Q: What does transition-state theory on r²SCAN+rVV10 give for 1-hexene adsorbed on Cu (111), bare (0.88 nm² cell, gas at 10 Pa)?
A: The base-10 logarithm of the equilibrium fractional coverage of the intact adsorbate at 250 °C, without reactions is -4.5.

Task: estimate the ωB97M-V//r²SCAN+rVV10 result for HNMe2 adsorbed on bare monoclinic HfO2(-111) (coverage 0.76 per nm², intact).
Answer: E_slab+ads − E_slab − E_ads,free -1.74 eV

Q: What does CCSD(T)//ωB97X-D3(BJ) give for the gas-phase DEA pathway from Al(NH2)2 to the fragment anion NH2⁻ and its neutral counterpart Al(NH2) (remark: not checked against measurements)?
A: The thermochemical threshold Eth(0 K) is 1.90 eV.

Task: estimate the HSE06 result for B20-type RhGe (r2SCAN structure).
Answer: Sharvin conductance per unit area through the (001) plane 0.0947 ×10¹⁵ S/m², Sharvin conductance per unit area through the (110) plane 0.0934 ×10¹⁵ S/m² and Sharvin conductance per unit area through the (111) plane 0.0941 ×10¹⁵ S/m²

Task: estimate the r²SCAN result for oxygen interstitial defect in amorphous In-Ga-Zn oxide of metal composition In:Ga:Zn = 1:3:6 (at a site where it rests at charge 0 as a peroxide ion, with O bonded to Ga at 1.93 Å, Ga at 1.95 Å, and O bonded to Zn at 1.97 Å, Zn at 2.05 Å) (remark: a learned potential made the glass; not checked against measurements, and a related check on crystals missed; one site in one model).
Answer: transition level ε(-2/0) measured from the VBM 0.67 eV

Task: estimate the RPBE//rev-vdW-DF2 result for SiH3SiH2 adsorbed on Ir(111) precovered with 13.6 F per nm² (1.03 nm² cell) (remark: the same calculation in rev-vdW-DF2 missed its lab check on clean surfaces).
Answer: formation energy with SiH4(g) and H2(g) as reference states -0.55 eV

Task: estimate the r²SCAN with HSE06 band edges result for interstitial Mg in HfZrO4 [P21] (an ordered alloy, with the pure elements as reservoirs) (remark: a lower state may be missing; not checked against measurements).
Answer: formation energy with the Fermi level at midgap 0.43 eV and preferred defect charge q with the electron chemical potential at mid-gap 2 e

Q: What does HSE06 give for As on the Si site neighboring As on the Si site in alpha-quartz SiO2 [#154] (charge +1, spin 1/2, about C1 symmetry, nucleus: As with 4 O at 1.71 to 2.00 Å, part of the defect and with the most spin) (remark: this charge is never the stable one; the isotropic part lacks core polarization; in a test radical the isotropic part was over 25% off the all-electron value)?
A: The smallest-magnitude principal value of the ⁷⁵As hyperfine tensor is 4247 MHz, the intermediate-magnitude principal value of the ⁷⁵As hyperfine tensor is 4285 MHz and the ⁷⁵As A-tensor principal value A3 (ordered by increasing magnitude) is 4538 MHz.

Q: What does transition-state theory on rev-vdW-DF2//r²SCAN+rVV10 give for the reaction C2H4(g) → C2H4* (addition to dangling bonds; one C atom bonds to each site) at the two atoms of one dimer (bare Ge and bare Ge) on 2×1-reconstructed Si(001), otherwise Cl-terminated (2.36 nm² cell) (remark: r2SCAN+rVV10 missed its lab check on barriers)?
A: The log10(k/s⁻¹) from the adsorbed state at 1000 °C is 11.4.

Task: estimate the GGA-PBEsol result for polar orthorhombic (Pca21) Hf0.5Zr0.5O2 with Sc on 6.25% of the cation sites and compensating vacancies on 1.56% of the O sites ((111) film at -2% biaxial strain, one quasi-random Hf15Zr15Sc2O63 cell, uniform polarization reversal with oxygen crossing the cation planes, through Pbcm) (remark: not checked against measurements).
Answer: ΔE between final and initial polarization states, E_final − E_initial, with dopants kept on their original sites 8.6 meV per formula unit and c-axis spontaneous polarization, half the polarization change on switching 65.6 μC cm⁻²

Task: estimate the r²SCAN with HSE06 band edges + a polaron self-interaction correction result for Y on the Sn site in cassiterite (SnO2) (with chemical potentials relative to the elements of 0 eV for Y and 0 eV for Sn) (remark: not checked against measurements).
Answer: energy of formation for net charge 0 with the electron chemical potential at the VBM -2.16 eV

Q: What does LAK ΔSCF on r²SCAN geometries give for a Ga atom (neighbours O at 1.83, 1.84, 1.85 and 1.87 Å; nearest metal Ga at 3.18 Å) in amorphous InGaZnO4 of low density (4.75 g/cm³) (defect-free, quenched sample 5) (remark: not checked against measurements; a learned potential made the glass)?
A: The Ga 2p XPS binding energy shift vs. the mean over Ga atoms in the defect-free film is -0.04 eV.

Q: What does r²SCAN give for an ordered substitutional alloy with Si occupying 1/8 of the Al sites in AlN [#186] (wurtzite structure, neutral Al7SiN8 cell of symmetry P3m1, in tension along [0001], other stresses relaxed) (remark: run without spin, though a magnetic state lies lower at the highest stress)?
A: The strain perpendicular to both the pulling direction and [2-1-10] at 13.8% axial extension is -1.8 % and the strain perpendicular to both the pulling direction and [2-1-10] at 15% axial extension is -1.8 %.

Task: estimate the r²SCAN result for an O atom (bonded to 1 In, 1 Ga and 1 Zn at 1.83 to 2.07 Å) in a-In–Ga–Zn–O with cation ratio In:Ga:Zn = 1:1:2 (defect-free, quenched sample 3) (remark: such values missed their lab check; a learned potential made the glass).
Answer: ¹⁷O quadrupole coupling constant (C_Q) 5.22 MHz and ηQ 0.28

Q: What does ωB97M-V/C-PCM//B3LYP-D4 give for the splitting of the Ge–N bond of Ge(OH)3-NH2 (a molecular model of the oxidised surface of germanium nitride) on reaction with HF in water (3 further explicit waters, etchant at 1 mol/L, associative path) (remark: this method missed its lab check; the change with temperature is unreliable; a structure keeps a stray imaginary mode)?
A: The log₁₀(k_TST/s⁻¹) per bond (80 °C, [etchant] = 1 M) is 7.6.

Task: estimate the transition-state theory on r²SCAN+rVV10 (no better than guessing on published processes) result for the initial uptake of tricarbonyl(trimethylenemethane)ruthenium after the inhibitor bis(dimethylamino)dimethylsilane (100 Pa; a layer with a one-molecule gap in each cell wherever it stays, which leaves SiOCH with none) on pristine Pt(111) against a methylated amorphous SiO2 model of SiOCH bearing 2.8 Si-CH3 and 1.4 OH groups per nm² (precursor at 10 Pa) (remark: this method missed its lab check on sticking probabilities; first steps on ideal surfaces, not a film's selectivity; one patch of a glass that a learned potential made; the slab may have a lower form; this approach missed its lab check on selectivity; uptake on Pt(111) may be too high; uptake on SiOCH may be too low).
Answer: log10 of the uptake rate ratio of Pt(111) to SiOCH at 150 °C 11.0

Q: What does optB86b-vdW on r²SCAN geometries give for an interstitial Co atom in TiTaN2 [#141] (an ordered alloy) (remark: not checked against measurements)?
A: The Co defect formation energy (reference: elemental bulk Co) is 5.46 eV.

Q: What does HSE06 ΔSCF on r²SCAN+rVV10 geometries give for a surface N atom (bonded to 2 H and Si, and to Hf of the adsorbate; 0.1 Å above the adsorbate-free surface's top heavy atom) beside intact adsorbed Hf(OMe)4 on a-Si3N4 with 4.3 NH2 sites and 4.3 NH sites per nm² of surface (coverage 0.86 per nm²) (remark: its lab check passed, but had no case like this; one small patch, and a learned potential made the glass; the surface is metastable, as it has a lower form)?
A: The binding energy Eb of the nitrogen 1s level with respect to the vacuum level of the surface without adsorbates (calibrated to one measured line) is 403.45 eV and the binding energy offset of the nitrogen 1s photoemission peak from the substrate's own peak is 2.38 eV.

Task: estimate the HSE06 result for an O vacancy in amorphous In-Ga-Zn oxide (In:Ga:Zn = 1:4:1) (174-atom sample no. 8, Fermi level at the conduction band minimum, against ½O2) (remark: a learned potential made the glass; not checked against measurements).
Answer: site-minimum formation energy, charge +2 2.88 eV and site-minimum formation energy, charge 0 2.67 eV

Task: estimate the r²SCAN+rVV10 result for the etch step *ReF3 + *F → ReF4(g) (the Re is an adatom, and takes F from the terrace) on Re(0001) with 3.8 F per nm² on its terrace (1.05 nm² cell) (remark: the open-shell product is less sure).
Answer: ZPE correction to the reaction energy with products fully separated -0.01 eV

Task: estimate the r²SCAN+rVV10 on rev-vdW-DF2 geometries result for an ordered monolayer of the phosphonic acid C4H11O3P (R-PO(OH)2 → RPO3H* + H*, R = butyl, H* on a surface anion) on Al2O3(0001) (α phase, clean surface) (2.56 molecules per nm², 1 per cell) (remark: this kind of calculation missed its lab check; such changes were mostly too negative; protons moved, so the layer isn't quite the equation's product; includes a rearrangement of the surface).
Answer: ΔWF upon coating (vacuum-level offset, band bending not included) -0.38 eV

Q: What does rev-vdW-DF2 give for Mo(C6H6)* → Mo* + C6H6* on the Mo(321) surface (remark: the barrier may be far too high, as the path may not begin at the reactant's lowest pose; DFT didn't follow the whole path)?
A: The dTS(Mo-C), breaking bond is 2.76 Å, the magnitude of the imaginary vibrational wavenumber at the saddle point, slab kept rigid is 28 cm^-1, the net adsorbate charge at the transition state from Bader analysis is -0.93 e and the zero-point energy contribution to the forward activation barrier is 0.02 eV.

Q: What does HSE06 ΔSCF give for an O atom (bonded to 2 Si at 1.59 to 1.60 Å with an angle of 147°; 5.8 Å into the amorphous SiO2 from the interface) in a stack of nitrided SiO2 on Si0.75Ge0.25(110) strained to Si (remark: atoms' shifts narrowly missed their lab check; one small model of the interface)?
A: The O 1s CLS vs. mean BE inside a-SiO2 is -0.08 eV.

Q: What does LAK on r²SCAN geometries give for a Zn atom (neighbours O at 1.94, 1.95 and 2.01 Å; nearest metal Zn at 2.97 Å; 1.95 Å from the defect) at an O vacancy (charge +1; the missing O was bonded to 1 Ga and 2 Zn; nearest metals Ga at 1.8 Å, Zn at 2.0 Å, Zn at 2.7 Å, Zn at 2.8 Å and Zn at 2.8 Å) in amorphous GaZnO_x (Ga/Zn = 1/5) (remark: not checked against measurements; a learned potential made the glass; the isotropic part lacks core polarization; this form is never the stable one in HSE06)?
A: The ⁶⁷Zn isotropic hf coupling is 50.2 MHz, the zinc-67 principal hyperfine parameter A of smallest magnitude is 42.5 MHz, the intermediate-magnitude ⁶⁷Zn A-tensor principal component is 45.6 MHz and the largest-magnitude principal component of the zinc-67 hyperfine interaction is 62.6 MHz.

Q: What does r²SCAN-D4//ωB97X-D3(BJ) give for the gas-phase dissociative ionization e⁻ + RhCp(chd) → RhCp⁺ + chd + 2 e⁻ (chd: 1,3-cyclohexadiene) (remark: not checked against measurements)?
A: The thermochemical threshold Eth(0 K) is 10.07 eV.

Q: What does RPBE give for OsSi [Pm-3m] (remark: not checked against measurements)?
A: The resistivity–mean free path product, constant-λ approximation is 15.3 ×10⁻¹⁶ Ω m².

Task: estimate the r²SCAN-D4//ωB97X-D3(BJ) result for the gas-phase dissociative ionization e⁻ + TeCl(OiPr) → TeCl + OiPr⁺ (rearranged) + 2 e⁻ (remark: not checked against measurements).
Answer: thermochemical threshold Eth(0 K) 7.85 eV

Q: What does r²SCAN give for an In atom (bonded to 5 O; to 6 O without the defect; 3.84 Å from the defect) at an O vacancy (charge +2; the missing O was bonded to 3 In; nearest metals In at 2.5 Å, In at 2.9 Å, In at 3.2 Å, In at 3.6 Å and In at 3.8 Å) in amorphous form of In2O3 (remark: not checked against measurements; a learned potential made the glass; includes a lasting rearrangement of the glass; without the cell's charged background, about 0.2 eV higher per unit of positive charge; with the core hole its sign may differ)?
A: The initial-state In 1s core-level binding energy shift relative to the In average in the defect-free film is 0.39 eV and the initial-state In 1s core-level shift (CLS) from the same atom's binding energy in the pristine structure is 0.29 eV.

Q: What does r²SCAN give for Zr-Al divacancy in Zr4Al3 [P6/mmm] (remark: this method missed its lab check on diffusion in compounds; uses lower magnetic states in which it wasn't relaxed)?
A: The effective formation energy at 300 °C and exact stoichiometry is 4.18 eV.

Q: What does HSE06 give for Pd on the Zr site in tetragonal ZrO2 (with the pure elements as reservoirs) (remark: a hybrid suits this metal reservoir poorly; not checked against measurements)?
A: The energy of formation for net charge -4 with the electron chemical potential at the VBM is 24.61 eV.

Q: What does r²SCAN give for t-phase ZrO2 (P42/nmc) with 6.25% Y (cation-site basis) and 1.56% compensating O vacancies (O-site basis) (clamped to the polar phase's (111) plane at +2% biaxial strain, in its own lowest orientation, one quasi-random Zr30Y2O63 cell) (remark: not checked against measurements; the tetragonal cell is distorted, and is tetragonal only on average)?
A: The average high-frequency dielectric constant ε∞ is 4.92.

Q: What does ωB97M-V/SMD//B3LYP-D4 give for the second transition state (TS2) on the pathway in which HF2⁻ attacks Ge(OH)3-OGe(OH)3 (a cluster representing GeO2) in water and breaks its Ge–O bond (3 further explicit waters, etchant at 1 mol/L, associative path; at this point: H transfer)?
A: The Wiberg bond index of the Ge–O bond to the leaving group is 0.46, the IAO net charge q(Ge) of the central atom is 1.77 e and the IAO-derived partial atomic charge on the O being displaced is -0.84 e.